1. ordered Ga₁.₅Al₀.₅O₃ (Cm), N_O (site 3 of 6), 16.7% N: DFT (LDA) (remark: doubtful) total magnetic moment per cell 0.997 μ_B, largest local spin magnetic moment μ_spin 0.462 μ_B
2. NaNbO₃ (R3c), Mo_Nb, 1 in 6: DFT-PBE (remark: doubtful: the moment doesn't fit the electron count, so bands are partly filled on this k-mesh) total magnetic moment per cell 0.500 μ_B, largest local spin magnetic moment μ_spin 0.289 μ_B
3. In2Ga3AlN6 (P3m1), neutral N vacancy (site 1 of 6), 48-atom cell: r2SCAN+rVV10 (remark: doubtful) total magnetic moment per cell 0.250 μ_B, largest local spin magnetic moment μ_spin 0.009 μ_B
4. Mo₂S₂SeTe, Fe_Mo (next to 3 S, 2 Se and 1 Te) in a sheet, 25% Fe: DFT-PBEsol total magnetic moment per cell 2 μ_B, largest local spin magnetic moment μ_spin 1.736 μ_B
5. K₂Hg₂BiSb (P6̄m2), V_Bi×, 24-atom cell: PBE+D4 (remark: doubtful: the moment doesn't fit the electron count, so bands are partly filled on this k-mesh) total magnetic moment per cell 0.778 μ_B, largest local spin magnetic moment μ_spin 0.141 μ_B
6. LaTaO₄ (C2/c), V_La×, 24-atom cell: DFT-r2SCAN total magnetic moment per cell 3 μ_B, largest local spin magnetic moment μ_spin 0.507 μ_B
7. ordered Mo₀.₅W₀.₅Se₂ (P6̄m2), V_W×, 24-atom cell: rev-vdW-DF2 (remark: doubtful: the moment doesn't fit the electron count, so bands are partly filled on this k-mesh) total magnetic moment per cell 0.748 μ_B, largest local spin magnetic moment μ_spin 0.102 μ_B
8. GaP (P3m1), Si_Ga, under +0.75% of biaxial strain in the (0001) plane, 1 in 18: DFT-HSE06 (remark: doubtful) total magnetic moment per cell 1 μ_B
9. skippenite (Bi2Se2Te) (R-3m), neutral Bi-on-Se antisite, 35-atom cell: r2SCAN+D3(BJ) (remark: doubtful) total magnetic moment per cell 0.500 μ_B, largest local spin magnetic moment μ_spin 0.070 μ_B
10. TiSiO₄ (P2), Ga_Si (site 2 of 2), 1 in 6: DFT-PBE total magnetic moment per cell 1 μ_B, largest local spin magnetic moment μ_spin 0.099 μ_B
11. TaNbO₅ (Pm), Taᵢ×, 28-atom cell: DFT-PBEsol (remark: doubtful: the moment doesn't fit the electron count, so bands are partly filled on this k-mesh) total magnetic moment per cell 0.853 μ_B, largest local spin magnetic moment μ_spin 0.258 μ_B
12. Mg₃GaAlO₆ (R3m), N_O (site 4 of 6), 1 in 24: DFT-PBE total magnetic moment per cell 1 μ_B, largest local spin magnetic moment μ_spin 0.522 μ_B